H2AlBr5 [P1, #1] by r2SCAN+D3(BJ) => crystallographic density Dx 3.240 g/cm^3, mean nearest-neighbor separation 1.837 angstrom, length of lattice vector a 5.432 angstrom, b-axis lattice constant 6.804 angstrom, cell length c 6.885 angstrom, average Al-site bond length (4 nearest neighbors) 2.325 angstrom
MgYInCu [F-43m, #216] by r²SCAN => crystallographic density Dx 5.746 g/cm^3, mean nearest-neighbor separation 3.013 angstrom, length of lattice vector a 6.959 angstrom, average In-site bond length (8 nearest neighbors) 3.013 angstrom
Ti2MoB6 [P6/mmm] by r²SCAN => crystallographic density Dx 5.548 g/cm^3, mean nearest-neighbor separation 1.948 angstrom, length of lattice vector a 5.268 angstrom, cell length c 3.195 angstrom, average Mo-site bond length (12 nearest neighbors) 2.382 angstrom
Mo2Sn2PtS10 [P-3m1] by r2SCAN+rVV10 => crystallographic density Dx 5.197 g/cm^3, mean nearest-neighbor separation 2.470 angstrom, length of lattice vector a 3.490 angstrom, cell length c 28.63 angstrom, average Mo-site bond length (6 nearest neighbors) 2.462 angstrom